Mo2WSn6 (C222) | DFT (PBEsol) (remark: doubtful: it includes the strain energy of another functional's geometry) | excess enthalpy over a mechanical mixture of P6222 MoSn2 and P6222 WSn2 -2.790 meV per atom